rhombohedral CuCNSe in R3m by MACE-MPA-0 (machine-learned potential) -> volume 19.8 Å³ per atom
indium gallium selenide InGaSe₂, atomically thin sheet, +1.6% uniaxial strain along a shortest lattice vector by DFT-PBEsol -> lattice constant a 3.923 Å, lattice constant b 20.04 Å, mean distance to the nearest neighbour 2.519 Å, height between the outermost atoms 5.266 Å, shortest distance from Ga to its first shell of neighbours 2.452 Å, longest distance from Ga to its first shell of neighbours 2.604 Å
orthorhombic nickel silicide NiSi in Pmmn, -0.75% biaxial strain in the (001) plane by DFT-PBE -> longest distance from Ni to its first shell of neighbours 2.672 Å, strain normal to the (001) plane 0.444 %
1T-HfSe2 in P-3m1, +1.5% biaxial strain in the (0001) plane by PBE+D3(BJ) (remark: doubtful) -> hole mass (harmonic mean over directions) 0.412 m_e
NiAl2 in P-3m1 by DFT-PBEsol (remark: doubtful) -> mean Fermi velocity 5.833 10⁵ m/s
orthorhombic SiGe₃O₈ in Immm, at 3 GPa by DFT-PBEsol -> lattice constant a 5.663 Å, lattice constant b 6.136 Å, lattice constant c 6.156 Å, density 5.806 g/cm³, mean distance to the nearest neighbour 1.825 Å, shortest distance from O to its first shell of neighbours 1.784 Å
tetragonal hafnium zirconium oxide HfZrO₄ in P-4m2, +0.8% uniaxial strain along [001] by DFT-PBEsol -> volume 11.0 Å³ per atom
orthorhombic strontium calcium tantalum oxide SrCaTa₂O₆ in Imm2 by SevenNet-l3i5 (machine-learned potential) -> lowest optical phonon at the zone centre (negative if imaginary) 39.27 cm⁻¹
cubic perovskite AlYO₃ in Pm-3m by MACE-MPA-0 (machine-learned potential) -> lowest optical phonon at the zone centre (negative if imaginary) -47.16 cm⁻¹
R-phase FeBiO₃, at 4.5 GPa by DFT-PBE -> theoretical smallest direct gap 0.993 eV
cubic strontium zinc oxide Sr₃ZnO₄ in Pm-3m by DFT-PBEsol -> lowest optical phonon at the zone centre (negative if imaginary) -258.5 cm⁻¹
ReSSe, atomically thin sheet by DFT-PBEsol -> work function 4.26 eV
MoSSe, atomically thin sheet by DFT-PBE (remark: without LO-TO splitting) -> top optical phonon 426 cm⁻¹
monoclinic SnSi₂CGe₂ in Cm by RPBE -> theoretical band gap 0.00 eV
HfZr4O10 in I4/m, +0.5% biaxial strain in the (100) plane by SevenNet-l3i5 (machine-learned potential) -> lowest optical phonon at the zone centre (negative if imaginary) 79.23 cm⁻¹
AuSn8Sb in C222 by DFT-PBEsol -> density of states within about 0.2 eV of the Fermi level 0.480 states/eV per atom
Au3PdSn4 in P2/m, -2% uniaxial strain along [100] by DFT-PBE -> density of states within about 0.2 eV of the Fermi level 0.356 states/eV per atom, energy relative to the unstrained cell 3.120 meV/atom, uniaxial stress, positive in tension -2.142 GPa
rhombohedral ScSbSe₃ in R3m, at 8 GPa by DFT-PBEsol -> volume 21.2 Å³ per atom
NbW2MoS8 in P3m1 by rev-vdW-DF2 -> energy of formation -1.04 eV per atom
tetragonal strontium zirconium oxide SrZrO₃ in P4/mbm by WC (remark: doubtful: it includes the strain energy of another functional's geometry) -> energy of formation -3.36 eV per atom [lab value: SrZrO3 (Pnma): formation enthalpy -422.6 kcal/mol (298 K)]
Y2AlSi2 in Immm, +0.75% biaxial strain in the (001) plane by DFT-PBEsol -> density of states within about 0.2 eV of the Fermi level 0.480 states/eV per atom, energy relative to the unstrained cell 1.204 meV/atom, mean in-plane stress, positive in tension 1.341 GPa
orthorhombic HfSiCSn in Pmm2, on the lattice of GeSiCSn by revTPSS -> density of states within about 0.2 eV of the Fermi level 0.718 states/eV per atom
Hf4PtS2Se8 in P3m1 by vdW-DF2 -> theoretical band gap 0.50 eV
Fe3PtNi8 in Pmmm, +3% biaxial strain in the (100) plane by DFT-PBEsol -> net moment 1.17 μB per atom
trigonal silver copper chloride AgCuCl₂ in P3m1, +3.6% biaxial strain in the (0001) plane, other dimensions held by DFT-r2SCAN -> theoretical smallest direct gap 0.548 eV
orthorhombic hafnium tantalum niobium nitride HfTaNb₂N₄ in Pmm2, -1.5% biaxial strain in the (001) plane by DFT (LDA) -> density of states within about 0.2 eV of the Fermi level 0.311 states/eV per atom, mean in-plane stress, positive in tension -10.90 GPa
sapphire (Al₂O₃), -1.2% biaxial strain in the (0001) plane by GLLB-SC -> mean electron mass 0.42 electron masses
NaCl-type AgI, +1.6% biaxial strain in the (001) plane, other dimensions held by DFT-PBEsol -> energy relative to the unstrained cell 4.188 meV/atom, mean in-plane stress, positive in tension 1.501 GPa
trigonal ZnMg₂STe₂ in P3m1 by HSEsol -> theoretical smallest direct gap 1.375 eV
trigonal titanium tantalum niobium nitride TiTaNb₂N₄ in P3m1, -3% biaxial strain in the (0001) plane by DFT-r2SCAN -> density of states within about 0.2 eV of the Fermi level 0.222 states/eV per atom, energy relative to the unstrained cell 46.55 meV/atom, mean in-plane stress, positive in tension -25.35 GPa
monoclinic intermetallic Fe₉CoPt₂ in P2/m, +3.6% shear strain between [001] and [010] by DFT (LDA) -> density of states within about 0.4 eV of the Fermi level 1.038 states/eV per atom, spin polarisation near the Fermi level -31.15 %, largest spin moment on one atom 2.611 μB
InGa4AlSb6 in Cm, -1.5% biaxial strain in the (001) plane by DFT-r2SCAN -> theoretical band gap 0.29 eV